Formula & Case & Theory & Remark & Result \\
\hline
CH3N(CH3)CH2CH2NCH2 adsorbed on Al-terminated NiAl(100) & - & r2SCAN+rVV10//rev-vdW-DF2 & the same calculation in rev-vdW-DF2 missed its lab check on binding energies & harmonic free energy of adsorption at 10 Pa (200 °C) -2.08 eV; harmonic free energy of adsorption at 10 Pa (300 °C) -1.75 eV; harmonic free energy of adsorption at 10 Pa (400 °C) -1.42 eV \\
CH$_3$I on the Ni/Si-terminated NiSi(010) surface (b < a < c setting) & - & rev-vdW-DF2 & this method missed its lab check on binding energies & harmonic free energy of adsorption at 10 Pa (200 °C) 0.44 eV; harmonic free energy of adsorption at 10 Pa (300 °C) 0.66 eV; harmonic free energy of adsorption at 10 Pa (400 °C) 0.88 eV \\
CH$_3$F on the (100) surface of iridium & - & rev-vdW-DF2 & this method missed its lab check on binding energies & harmonic free energy of adsorption at 10 Pa (200 °C) 0.76 eV; harmonic free energy of adsorption at 10 Pa (300 °C) 0.95 eV; harmonic free energy of adsorption at 10 Pa (400 °C) 1.13 eV \\
AlH2(CH3O) adsorbed on Al-terminated D023-ZrAl3(110) & - & rev-vdW-DF2 & this method missed its lab check on binding energies & harmonic free energy of adsorption at 10 Pa (200 °C) -1.16 eV; harmonic free energy of adsorption at 10 Pa (300 °C) -0.89 eV; harmonic free energy of adsorption at 10 Pa (400 °C) -0.62 eV \\
Si(CH3)3(OCH(CH2N(CH3)2)(CH3)) adsorbed on Cu(111) & - & rev-vdW-DF2 & this method missed its lab check on binding energies & harmonic free energy of adsorption at 10 Pa (200 °C) 0.52 eV; harmonic free energy of adsorption at 10 Pa (300 °C) 0.81 eV; harmonic free energy of adsorption at 10 Pa (400 °C) 1.10 eV \\
CO on Si/Ti-terminated Ti$_5$Si$_3$(0001) & - & r2SCAN+rVV10//rev-vdW-DF2 & the same calculation in rev-vdW-DF2 missed its lab check on binding energies; run without spin, with rev-vdW-DF2's change with spin added; the program warned about an electronic state & harmonic free energy of adsorption at 10 Pa (200 °C) -1.53 eV; harmonic free energy of adsorption at 10 Pa (300 °C) -1.28 eV; harmonic free energy of adsorption at 10 Pa (400 °C) -1.04 eV \\
Hacac adsorbed on Al/Cu-terminated θ-CuAl2(101) & Hacac: acetylacetone (enol) & r2SCAN+rVV10//rev-vdW-DF2 & the same calculation in rev-vdW-DF2 missed its lab check on binding energies & harmonic free energy of adsorption at 10 Pa (200 °C) 0.01 eV; harmonic free energy of adsorption at 10 Pa (300 °C) 0.30 eV; harmonic free energy of adsorption at 10 Pa (400 °C) 0.59 eV \\
Al[iPrNC(CH3)NiPr]Cl$_2$ on the (110) face of CoAl exposing both Al and Co atoms & iPr-amd: N,N'-diisopropylacetamidinate & rev-vdW-DF2 & this method missed its lab check on binding energies; the program warned about an electronic state & harmonic free energy of adsorption at 10 Pa (200 °C) -0.05 eV; harmonic free energy of adsorption at 10 Pa (300 °C) 0.28 eV \\
Al(CH3)3 adsorbed on Pt(111) & - & RPBE//rev-vdW-DF2 & the same calculation in rev-vdW-DF2 missed its lab check on binding energies; a bond is so stretched that an adsorbate may be little more than its pieces & harmonic free energy of adsorption at 10 Pa (200 °C) 0.14 eV; harmonic free energy of adsorption at 10 Pa (300 °C) 0.43 eV; harmonic free energy of adsorption at 10 Pa (400 °C) 0.72 eV \\